Calculated properties

r2SCAN meta-GGA gives D023-ZrGa₃ a calculated energy gap of 0.00 eV. HSE06 hybrid DFT predicts that FeOF (#92) has a calculated energy gap of 3.55 eV. r2SCAN meta-GGA gives Ca₅Pt₂Ag (#140) a calculated energy gap of 0.00 eV. HSE06 hybrid DFT predicts that ScPd2Bi (Fm-3m) has a calculated energy gap of 0.00 eV. HSE06 hybrid DFT predicts that CsMgSb (P4/nmm) has a calculated energy gap of 1.34 eV. HSE06 hybrid DFT gives KLiBeH₄ (#11) a calculated energy gap of 6.19 eV. r2SCAN meta-GGA gives Ag5Zn (P4/mmm) a calculated energy gap of 0.00 eV. HSE06 hybrid DFT predicts that Li4FeW2SbO12 (P1) has a calculated energy gap of 3.34 eV. HSE06 hybrid DFT predicts that LiTlPaS₄ (#11) has a calculated energy gap of 0.00 eV. HSE06 hybrid DFT predicts that Cs₂YUSe₄ (#10) has a calculated energy gap of 0.81 eV. r2SCAN meta-GGA predicts that La₂PdPt₃Ge₄ (#115) has a calculated energy gap of 0.00 eV. r2SCAN+rVV10 gives Ba₂AgTe (#63) a calculated energy gap of 0.00 eV.